Computed values

Crystal; Symmetry; Theory; Formation energy from the elements [eV/atom]
MnTa3Se8; Imm2; r2SCAN+rVV10; -0.83